[DFT (PBEsol)] hexagonal InTi2N in No. 194, ε_biax = -0.8% in the (10-10) plane: mean density of states in a window of roughly ±0.2 eV centred on EF = 0.561 states/eV per atom, ΔE vs. the undeformed cell = 1.828 meV/atom, mean in-plane stress (negative in compression) = -2.451 GPa
[rMS-RPBEl] Ba2SrMnO6 in Fm-3m: mean density of states in a window of roughly ±0.2 eV centred on EF = 0.935 states/eV per atom, spin polarization near EF = 97.97 %, largest atomic spin magnetic moment = 2.071 μ_B
[DFT (r2SCAN)] orthorhombic manganese tetraboride in No. 71: mean density of states in a window of roughly ±0.2 eV centred on EF = 0.098 states/eV per atom, spin polarization near EF = -20.87 %, largest atomic spin magnetic moment = 0.690 μ_B
[hybrid DFT (HSE06)] tetragonal CdAgY2 in No. 123, under biaxial strain of +3.6% in the (001) plane, other dimensions fixed: mean density of states in a window of roughly ±0.2 eV centred on EF = 0.556 states/eV per atom, ⟨vF⟩ = 5.832 10⁵ m/s
[r2SCAN-L] tetragonal P2S2Te in No. 139: mean density of states in a window of roughly ±0.2 eV centred on EF = 0.450 states/eV per atom
[MS1] cubic RuLa3Mg in No. 221, ε_biax = -0.5% in the (001) plane: mean density of states in a window of roughly ±0.2 eV centred on EF = 0.910 states/eV per atom, ΔE vs. the undeformed cell = 0.237 meV/atom, mean in-plane stress (negative in compression) = -0.448 GPa
[rVV10] tetragonal ordered Hf0.5Ti0.5Zr2In2 in No. 83 (remark: doubtful: the run may have ended in a false, metastable or unconverged electronic or spin state): mean density of states in a window of roughly ±0.2 eV centred on EF = 1.388 states/eV per atom, largest atomic spin magnetic moment = 0.000 μ_B
[DFT (PBEsol)] monoclinic Pt5Ir in No. 12, at a pressure of 12 GPa: mean density of states in a window of roughly ±0.2 eV centred on EF = 1.473 states/eV per atom
[DFT (r2SCAN)] tetragonal Ta2P in No. 140: mean density of states in a window of roughly ±0.2 eV centred on EF = 0.653 states/eV per atom
[DFT (r2SCAN)] rhombohedral In3Te2 in No. 166, at a pressure of 3 GPa: mean density of states in a window of roughly ±0.2 eV centred on EF = 0.293 states/eV per atom
[hybrid DFT (HSE06)] trigonal Ti3SSe2Te3 in No. 156, constrained to the Hf3SSe2Te3 lattice: mean density of states in a window of roughly ±0.2 eV centred on EF = 0.101 states/eV per atom
[rev-vdW-DF2] trigonal CrSeS in No. 156, constrained to the VSeS lattice: mean density of states in a window of roughly ±0.2 eV centred on EF = 0.726 states/eV per atom, ⟨vF⟩ = 2.413 10⁵ m/s, spin polarization near EF = 80.67 %, Voigt–Reuss–Hill shear modulus = 20.52 GPa, Young's modulus (Voigt–Reuss–Hill average) = 52.82 GPa, elastic constant C11 = 119.8 GPa
[DFT (r2SCAN)] monoclinic ordered SnS0.75Te0.25 in No. 12, constrained to the Ge4S3Te lattice: mean density of states in a window of roughly ±0.2 eV centred on EF = 0.037 states/eV per atom
[DFT (PBEsol)] orthorhombic Au5Cr3 in No. 65 (remark: not the ground state): mean density of states in a window of roughly ±0.2 eV centred on EF = 0.799 states/eV per atom, spin polarization near EF = 45.22 %, largest atomic spin magnetic moment = 3.680 μ_B
[DFT (PBEsol)] tetragonal WV3C4 in No. 123: mean density of states in a window of roughly ±0.2 eV centred on EF = 0.522 states/eV per atom, elastic constant C11 = 622.8 GPa, elastic constant C12 = 258.4 GPa, elastic constant C13 = 137.7 GPa, elastic constant C44 = 188.6 GPa
[DFT (r2SCAN)] trigonal In2Ag7 in No. 164: mean density of states in a window of roughly ±0.2 eV centred on EF = 0.271 states/eV per atom